First-principles data

Task: estimate the PBE result for spinel V₂MnO₄.
Answer: calculated E_g 0.0 eV

Task: estimate the HSE06 result for (ClO2F)2(Cl2)(ClF3)2 [P-1].
Answer: calculated E_g 4.0 eV